Simulation summary

We ran r2SCAN+rVV10 on the etch step (*N)2SiF2 + HCOOH(g) → (*N)SiF2(OCHO) + *NH (HCOOH breaking the Si-N back bond; once the site has reacted with 1 HF; the site also has a dative bond to *NH2) on (0001) surface of β-Si3N4 terminated by NH2 (6.0 nm⁻²) and NH (6.0 nm⁻²) (1.50 nm² slab model) (remark: not checked against measurements; other bonds change too) and found that its relative energy of the product (separated reactants = 0) is -0.85 eV and its net energy change from non-interacting reactants to product at the preferred site among those tested is -1.10 eV.
When the cleavage of adsorbed CHC into CH* and C* at the PtSi(011) surface terminated by Si atoms (Miller indices for b < a < c) is calculated with r2SCAN+rVV10//rev-vdW-DF2 (remark: not checked against measurements; the surface itself rearranges), the ΔE of reaction with adsorbates at infinite separation is 1.85 eV.
We ran r2SCAN+rVV10 with HSE06 band edges on an interstitial hydrogen atom in tungstenite (WS2) (P6_3/mmc) (using elemental reference phases for the atomic chemical potentials) (remark: not checked against measurements) and found that its midgap formation energy is 1.65 eV and its energetically most favorable charge state, Fermi level halfway between VBM and CBM is 1 e.
We ran vdW-DF2 on SiCl2 adsorbate on TiN(111) capped with a saturated NH layer in place of the next N layer (molecular adsorption, coverage 1.08 nm⁻²) (remark: not checked against measurements; an idealized termination) and found that its energy of adsorption, negative when adsorption is favorable is -0.93 eV.
When N_Se in free-standing monolayer 2H-WSe2 under 2% biaxial tensile strain is calculated with r2SCAN+rVV10 (remark: a lower bound, as the guest's own compounds aren't counted; not checked against measurements), the formation energy in charge state 0, W-rich conditions, with N in equilibrium with N2 gas is 0.56 eV and the formation energy in charge state 0, Se-rich conditions, with N in equilibrium with N2 gas is 1.35 eV.
We ran ωB97M-V//ωB97X-D3(BJ) on the gas-phase ion-pair formation e⁻ + IrOBr → IrBr⁺ + O⁻ + e⁻ (remark: not checked against measurements; unsure, as CCSD(T) disagrees) and found that its Eth (thermochemical, 0 K) is 12.24 eV.
We ran transition-state theory with Eckart tunneling on PBE0-D3(BJ)//ωB97X-D3(BJ) on the gas-phase reaction SiCl3(CH2CH2CH3) + cyclo[NHSiH2NHSiH2] → SiCl2(CH2CH2CH3)(NHSiH2NHSiH2Cl) (second reactant: a molecular model of a silazane ring of two Si; surface modeled: silicon nitride) (remark: not checked against measurements; a structure keeps a stray imaginary mode; part of the path wasn't followed, so the barrier may be higher) and found that its common logarithm of the high-pressure limiting rate coefficient in cm³ molecule⁻¹ s⁻¹ at 100 °C is -19.7, its common logarithm of the high-pressure limiting rate coefficient in cm³ molecule⁻¹ s⁻¹ at 200 °C is -19.0, its common logarithm of the high-pressure limiting rate coefficient in cm³ molecule⁻¹ s⁻¹ at 300 °C is -18.4 and its common logarithm of the high-pressure limiting rate coefficient in cm³ molecule⁻¹ s⁻¹ at 400 °C is -18.0.
When S on the Cu site at the metastable symmetric Σ5 [001] tilt boundary with (310) boundary plane in θ-CuAl2 (solute coverage of one atom per 0.91 nm²) is calculated with DFT (r2SCAN) (remark: not checked against measurements; the solute relaxes over 1 Å off that site), the minimum segregation energy over all sites, relative to a substitutional site in bulk CuAl2 (negative if bound) is -1.47 eV.
When the gas-phase dissociative ionization e⁻ + SnCl2(NMe3) → SnCl(NMe3)⁺ + Cl + 2 e⁻ is calculated with r2SCAN-D4//ωB97X-D3(BJ) (remark: not checked against measurements), the Eth (thermochemical, 0 K) is 10.16 eV.
We ran LAK on r2SCAN geometries on an O atom (bonded to 1 In, 1 Ga and 2 Zn; 2.85 Å from the defect) at an O vacancy (charge 0; the missing O was bonded to 1 In and 2 Ga; nearest metals Ga at 1.5 Å, In at 1.7 Å, Ga at 2.9 Å, In at 3.0 Å and Zn at 3.2 Å) in amorphous multicomponent oxide with In, Ga and Zn cations in a mole ratio of 4:2:3 (remark: such values missed their lab check; a learned potential made the glass) and found that its ¹⁷O quadrupole coupling constant (C_Q) is 2.05 MHz.
When a Ga atom (bonded to 4 O; 3.66 Å from the defect) at interstitial H (charge +1; as a hydroxyl; nearest metals Ga at 2.4 Å, Zn at 2.8 Å, In at 2.8 Å, In at 3.4 Å and In at 3.5 Å) in amorphous multicomponent oxide with In, Ga and Zn cations in a mole ratio of 2:3:1 is calculated with LAK on r2SCAN geometries (remark: such values missed their lab check; a learned potential made the glass), the ⁷¹Ga quadrupolar coupling constant C_Q is 23.6 MHz.
When the intermediate in the aqueous cleavage of the Si-H bond of Si(GeH3)2F-H (a cluster model of SiGe) by OH⁻ (3 further explicit waters, etchant at 1 mol/L, associative path; at this point: adduct) is calculated with B3LYP-D4/C-PCM, the interatomic distance r(Si-H) for the bond to the departing group is 1.492 angstrom, the Si–O distance to the incoming group is 1.710 angstrom and the new bond–leaving group bond angle is 120 °.
We ran HSE06 (partly with r2SCAN force constants) + T-matrix and Boltzmann transport on a hydrogen-for-antimony substitution in B3 AlSb (1×10²⁰ cm⁻³ defects in the -2 charge state, H displaced on relaxation into an interstitial–vacancy-like pair, without phonon–carrier scattering) (remark: the same calculation in r2SCAN missed its lab check on dopants that give free carriers; from a small supercell, whose images affect the defect strongly; rough, as an atom is too loosely held to be harmonic) and found that its average mass-only phonon-defect scattering rate at 0.5 THz is 0.057 ns⁻¹, its average mass-only phonon-defect scattering rate at 1 THz is 0.88 ns⁻¹, its average mass-only phonon-defect scattering rate at 1.5 THz is 4.7 ns⁻¹, its average mass-only phonon-defect scattering rate at 2 THz is 17 ns⁻¹ and its average mass-only phonon-defect scattering rate at 3 THz is 73 ns⁻¹.
We ran binary-encounter-Bethe (BEB) theory on Hartree-Fock orbitals with an ωB97M-V threshold on gaseous AlH3(py) (name: trihydrido(pyridine)aluminium) (remark: not checked against measurements) and found that its maximum total ionisation cross section by electron impact is 15.7 Å² and its incident electron energy at maximum ionization cross section is 70 eV.
We ran LDA on r2SCAN+rVV10 geometries on a free-standing TiO2(100) thin film (rutile, P42/mnm, 6 cation layers) ((2×2) cell, 3 NH3(ads)/54 Å² on each side) (remark: not checked against measurements; these methods wrongly put other TiO2 phases below rutile) and found that its E_rel (refs. bulk P42/mnm rutile and free NH3, 0 K) is -49.9 meV per cation.
We ran HSE06+rVV10 on r2SCAN+rVV10 geometries on free-standing pristine h-BN monolayer with one Sc adatom (remark: not checked against measurements; assumes that the spin changes freely) and found that its cross-layer diffusion barrier starting at the landing site is 5.43 eV.